DFT results

According to RPBE//rev-vdW-DF2, the reaction SiClI3* → SiI3* + Cl* on Ni-terminated δ-Ni2Si(100) (axes b < a < c) (remark: not checked against measurements) has a reaction energy at infinite separation of the adsorbed species of -1.27 eV.

According to RPBE//rev-vdW-DF2, splitting of chemisorbed SiCl2F into adsorbed SiClF and a chlorine adatom on Si-terminated TaSi2(10-12) (remark: not checked against measurements) has a reaction energy at infinite separation of the adsorbed species of -0.09 eV.